CaPtGeO$_{6}$ [P$\bar{3}$1c] by r²SCAN (remark: may be too low, without LO-TO splitting) -> highest lattice vibrational frequency 689 cm-1
LiOsF$_{6}$ [R$\bar{3}$] by r²SCAN -> highest lattice vibrational frequency 696 cm-1, highest zone-centre LO frequency 695 cm-1, DOS-weighted average phonon frequency ω$_{av}$ 313 cm-1, Debye temperature from the first moment of the phonon density of states 600 K, maximum phonon gap 197 cm-1, zero-point energy (ZPE) 58.2 meV atom⁻¹